Relaxed structures from a DFT study of these cases:
- Sc in place of one Al atom in the top plane of the Al/Ir-terminated IrAl(110) surface
- Sc in place of one Al atom 2.2 Å below the Al/Ir-terminated IrAl(110) surface
- Sc in place of one Al atom 4.4 Å below the Al/Ir-terminated IrAl(110) surface

They can include metastable forms, forms that only their symmetry keeps from distorting, and reference structures, such as a clean host or a free molecule. Many lattices were held, and may come from another functional. Learned potentials proposed many of the starting structures, and made any amorphous part.

A slab (23 Al, 24 Ir and 1 Sc atoms), relaxed in rev-vdW-DF2 with the first 16 atoms held:
48
Lattice="7.3646 0 0 -2.4549 6.9434 0 0 0 24.1" pbc="T T F"
Al 3.682 0 5.5
Ir 6.137 0.868 5.5
Al 1.227 1.736 5.5
Ir 3.682 2.604 5.5
Al -1.227 3.472 5.5
Ir 1.227 4.34 5.5
Al 3.682 5.207 5.5
Ir -1.227 6.075 5.5
Al 0 0 7.626
Ir 2.455 0.868 7.626
Al 4.91 1.736 7.626
Ir 0 2.604 7.626
Al 2.455 3.472 7.626
Ir 4.91 4.34 7.626
Al 0 5.207 7.626
Ir 2.455 6.075 7.626
Al 3.683 0 9.742
Al 1.23 1.738 9.737
Ir 3.683 2.604 9.748
Al -1.227 3.472 9.742
Ir 1.228 4.34 9.748
Al 3.682 5.206 9.737
Ir 6.139 0.868 9.751
Ir -1.227 6.076 9.751
Al 0.002 0.001 11.889
Ir 2.458 0.878 11.854
Al 4.911 1.737 11.895
Ir 0.011 2.609 11.854
Al 2.457 3.472 11.914
Ir 4.902 4.336 11.854
Al 0.003 5.207 11.895
Ir 2.455 6.066 11.854
Ir 6.147 0.863 13.93
Ir -1.234 6.082 13.931
Al 3.684 0.001 14.003
Ir 3.69 2.601 13.98
Al -1.225 3.473 14.003
Ir 1.224 4.345 13.981
Al 1.236 1.746 14.074
Al 3.678 5.2 14.075
Ir 2.476 0.791 16.033
Ir -0.078 2.597 16.033
Ir 4.993 4.35 16.033
Ir 2.438 6.156 16.033
Al 0.002 0.002 16.266
Al 4.894 1.75 16.316
Al 0.02 5.197 16.316
Sc 2.457 3.474 16.491

A slab (23 Al, 24 Ir and 1 Sc atoms), relaxed in rev-vdW-DF2 with the first 16 atoms held:
48
Lattice="7.3646 0 0 -2.4549 6.9434 0 0 0 24.1" pbc="T T F"
Al 3.682 0 5.5
Ir 6.137 0.868 5.5
Al 1.227 1.736 5.5
Ir 3.682 2.604 5.5
Al -1.227 3.472 5.5
Ir 1.227 4.34 5.5
Al 3.682 5.207 5.5
Ir -1.227 6.075 5.5
Al 0 0 7.626
Ir 2.455 0.868 7.626
Al 4.91 1.736 7.626
Ir 0 2.604 7.626
Al 2.455 3.472 7.626
Ir 4.91 4.34 7.626
Al 0 5.207 7.626
Ir 2.455 6.075 7.626
Al 3.682 0 9.749
Ir 6.134 0.868 9.748
Al 1.235 1.73 9.733
Ir 3.683 2.601 9.748
Al -1.228 3.471 9.741
Ir 1.226 4.341 9.749
Al 3.674 5.213 9.733
Ir -1.225 6.075 9.748
Ir 0.023 2.587 11.829
Ir 4.887 4.356 11.829
Al 0 0 11.896
Ir 2.458 0.866 11.862
Al 4.913 1.741 11.917
Al 2.455 3.471 11.896
Al -0.004 5.202 11.917
Ir 2.452 6.077 11.862
Ir 6.134 0.809 13.978
Ir 3.629 2.581 13.978
Ir 1.282 4.362 13.978
Ir -1.224 6.134 13.978
Al 3.683 0 14.064
Al 1.197 1.758 14.085
Sc -1.227 3.472 14.109
Al 3.713 5.186 14.085
Ir 2.463 0.864 16.073
Ir 2.449 6.081 16.072
Ir 0.049 2.571 16.169
Ir 4.864 4.374 16.168
Al 4.919 1.747 16.32
Al -0.006 5.198 16.32
Al 0.002 0.001 16.356
Al 2.456 3.473 16.355

A slab (23 Al, 24 Ir and 1 Sc atoms), relaxed in rev-vdW-DF2 with the first 16 atoms held:
48
Lattice="7.3646 0 0 -2.4549 6.9434 0 0 0 24.1" pbc="T T F"
Al 3.682 0 5.5
Ir 6.137 0.868 5.5
Al 1.227 1.736 5.5
Ir 3.682 2.604 5.5
Al -1.227 3.472 5.5
Ir 1.227 4.34 5.5
Al 3.682 5.207 5.5
Ir -1.227 6.075 5.5
Al 0 0 7.626
Ir 2.455 0.868 7.626
Al 4.91 1.736 7.626
Ir 0 2.604 7.626
Al 2.455 3.472 7.626
Ir 4.91 4.34 7.626
Al 0 5.207 7.626
Ir 2.455 6.075 7.626
Ir 6.113 0.884 9.721
Al 6.137 3.471 9.749
Ir -1.204 6.058 9.721
Al 1.227 6.942 9.749
Al 1.226 1.734 9.759
Ir 3.678 2.605 9.757
Ir 1.23 4.336 9.757
Al 3.682 5.207 9.759
Sc 0 0 11.934
Ir 2.506 0.889 11.892
Al 4.931 1.721 11.928
Ir 0.003 2.659 11.892
Al 2.455 3.471 11.924
Ir 4.906 4.283 11.892
Al -0.021 5.222 11.927
Ir 2.403 6.053 11.892
Ir 3.681 2.606 13.998
Ir 1.231 4.339 13.998
Al 3.683 0 14.093
Ir 6.108 0.89 14.06
Al 1.228 1.735 14.085
Al -1.226 3.472 14.092
Al 3.684 5.209 14.084
Ir -1.196 6.054 14.06
Ir 2.459 0.874 16.093
Ir 0.006 2.609 16.093
Ir 4.909 4.339 16.092
Ir 2.456 6.074 16.092
Al 2.457 3.474 16.332
Al 0.003 0.003 16.351
Al 4.903 1.745 16.365
Al 0.012 5.203 16.365
